According to HSE06, Cd replacing Cu (Cd_Cu) in tetragonal AgCu2PS4 (I-42m) (1 in every 8 substituted) has a calculated widest gap near the Fermi level of 2.162 eV and a calculated gap between filled and empty levels of 0.000 eV.
According to r2SCAN, the orthorhombic Nb2O8TaV (0 1 0) surface (Imm2) (3.4 Å thick film) (remark: not the ground state) has a net moment of 0.17 μB per atom.
At the PBEsol level, the neutral Fe vacancy (V_Fe) (next to 4 Fe and 8 Ni) in tetragonal Fe3Ni4Pt (I4/mmm) (relative to the pure elements, supercell of 32 atoms) shows a defect formation energy of 1.55 eV.
At the HSE06 level, Bi replacing Sn (Bi_Sn) in hexagonal AuBaSn (P6_3/mmc) (1 in every 8 substituted) shows a density of states within about 0.4 eV of the Fermi level of 0.678 states/eV per atom.
According to PBEsol, the (11-20) surface of InAuCuBi (P3m1) (6.5 Å film) has a work function of 4.47 eV.
At the BEEF-vdW level, triclinic ordered KInAs0.25P0.75 (P1) (remark: doubtful: it includes the strain energy of another functional's geometry) shows an energy of formation of -0.38 eV per atom.
According to r2SCAN, the neutral Rh vacancy (V_Rh) (9-fold site) in cubic Ce4Rh12Si (Im-3m) (34 atoms per supercell) has a largest shift of a host atom of 0.333 Å.
According to optB86b-vdW, trigonal ordered Mg0.5Cd0.25Zn0.25Se (P3m1) has a calculated widest gap near the Fermi level of 1.210 eV and a calculated gap between filled and empty levels of 1.210 eV.
According to HSE06, the (110) surface of WIr2In (P4/mmm) (8.1 Å film) has a calculated band gap of 0.00 eV.
At the HLE16 level, trigonal BeMgTe4Zn2 (P3m1) shows a calculated band gap of 2.43 eV.
According to r2SCAN, a (0001)-oriented surface of rhombohedral Co2Se3 (cobalt(III) selenide) (R-3c) (5.2 Å thick film) has a net moment of 0.58 μB per atom.
According to r2SCAN+SOC, Sb replacing Si (Sb_Si) (next to 3 Si, 5 Ta and 2 V) in monoclinic Si5Ta4V2 (C2/c) (1 in every 20 substituted) has a density of states within about 0.4 eV of the Fermi level of 0.529 states/eV per atom.
According to LDA, the neutral N interstitial (N_i) in rhombohedral SiTi5 (R32) (24-atom simulation cell, Ti-rich chemical potentials) (remark: doubtful: it includes the strain energy of another functional's geometry) has a defect formation energy of -3.35 eV.
At the PBEsol level, the (11-20) surface of Rh2Zn4GeSi (P-6m2) (8.1 Å film) shows a work function of 4.75 eV.
At the r2SCAN+rVV10 level, monoclinic Mg2Nb2O7 (C2/m) shows an energy of formation of -2.96 eV per atom.
At the PET-OMat-S (machine-learned potential) level, a (1 1 0)-oriented surface of triclinic CuV2O6 (copper metavanadate) (P-1) (6.4 Å thick film) shows a surface energy of 0.41 J/m².
At the r2SCAN level, a neutral As-on-S antisite defect (As_S) in orthorhombic AsLaS (Pnma) (48 atoms per supercell) shows a mean outward shift of the defect site's first shell of neighbours of 0.053 Å and a largest shift of a host atom of 0.061 Å.
According to HSE06, the tetragonal FeMn4Ni4Pt (1 1 0) surface (P4mm) (4.1 Å thick film) has a work function of 4.20 eV.
At the MACE-MPA-0 (machine-learned potential) level, the neutral Bi vacancy (V_Bi) in hexagonal AuBiSr (P6_3mc) (relative to the pure elements, supercell of 24 atoms) shows a defect formation energy of 1.60 eV.
According to rMS-RPBEl, the monoclinic AgGa2Sc2 (0 1 0) surface (C2/m) (4.2 Å thick film) (remark: doubtful: it includes the strain energy of another functional's geometry) has a surface energy of 1.36 J/m².
According to r2SCAN-L, rhombohedral CoGe4Pd (R-3m) has a density of states within about 0.4 eV of the Fermi level of 0.385 states/eV per atom.
According to PBEsol, the cubic MgRhRuZr (1 1 0) surface (F-43m) (6.7 Å thick film) has a density of states within about 0.2 eV of the Fermi level of 0.763 states/eV per atom.
At the PBEsol level, monoclinic F11Hf2NaV (C2/m) shows a largest spin moment on one atom of 2.336 μB.
According to PBEsol, tetragonal Al4CuNiRh6 (I4/mmm) has a density of states within about 0.4 eV of the Fermi level of 0.698 states/eV per atom, a spin polarisation near the Fermi level of -23.39 %, a largest spin moment on one atom of 0.804 μB and an energy of mixing from Rh3CuAl2 and Rh3NiAl2 in the P4/mmm structure of -0.366 meV/atom.